First-principles data

At the ωB97M-V//ωB97X-D3(BJ) level, the gas-phase dissociative ionization e⁻ + BH(NMe2) → B(NMe2) + H⁺ + 2 e⁻ (remark: not checked against measurements) shows a thermochemical threshold at 0 K of 16.31 eV.
According to r2SCAN-D4//ωB97X-D3(BJ), gas-phase negative ion formation via e⁻ + SbOF2 → SbOF + F⁻ (remark: not checked against measurements) has a thermochemical threshold at 0 K of -0.15 eV.
At the CCSD(T)//ωB97X-D3(BJ) level, the gas-phase dissociative ionization e⁻ + Sb(NMe2)2 → Sb(NMe2) + NMe2⁺ + 2 e⁻ (remark: not checked against measurements; a ground state's spin is unsure; the ion is taken intact, though it has a lower isomer) shows a thermochemical threshold at 0 K of 11.05 eV.
According to r2SCAN-D4//ωB97X-D3(BJ), the gas-phase dissociative ionization e⁻ + SbHCl → SbCl + H⁺ + 2 e⁻ (remark: not checked against measurements) has a thermochemical threshold at 0 K of 16.09 eV.
At the PBE0-D3(BJ)//ωB97X-D3(BJ) level, the gas-phase dissociative ionization e⁻ + GeCl2(OH) → GeCl(OH) + Cl⁺ + 2 e⁻ (remark: not checked against measurements) shows a thermochemical threshold at 0 K of 14.90 eV.
At the PBE0-D3(BJ)//ωB97X-D3(BJ) level, the gas-phase dissociative electron attachment e⁻ + In(CH2tBu)Cl2 → In(CH2tBu)Cl + Cl⁻ (remark: not checked against measurements) shows a thermochemical threshold at 0 K of 0.37 eV.
At the B2GP-PLYP-D3(BJ)//ωB97X-D3(BJ) level, the gas-phase dissociative ionization e⁻ + GaF2(OH) → GaF2⁺ + OH + 2 e⁻ (remark: not checked against measurements) shows a thermochemical threshold at 0 K of 13.48 eV.
At the PBE0-D3(BJ)//ωB97X-D3(BJ) level, the gas-phase dissociative ionization e⁻ + Ti(C5Me5)(OMe) → Ti(OMe)⁺ + C5Me5 + 2 e⁻ (remark: not checked against measurements) shows a thermochemical threshold at 0 K of 10.36 eV.
At the ωB97M-V//ωB97X-D3(BJ) level, gas-phase negative ion formation via e⁻ + IrCl3(OH) → IrCl2(OH)⁻ + Cl (remark: not checked against measurements) shows a thermochemical threshold at 0 K of -0.81 eV.
According to r2SCAN-D4//ωB97X-D3(BJ), the gas-phase dissociative electron attachment e⁻ + TiF2(NH3) → TiF2⁻ + NH3 (remark: not checked against measurements) has a thermochemical threshold at 0 K of 0.35 eV.
According to CCSD(T)//ωB97X-D3(BJ), gas-phase negative ion formation via e⁻ + SiF2(NH3) → SiF(NH3) + F⁻ (remark: not checked against measurements) has a thermochemical threshold at 0 K of 3.17 eV.
At the CCSD(T)//ωB97X-D3(BJ) level, the gas-phase dissociative ionization e⁻ + Hmmp → (CH3)2COH + CH2OMe⁺ + 2 e⁻ (parent molecule: 1-methoxy-2-methyl-2-propanol) shows a thermochemical threshold at 0 K of 10.55 eV.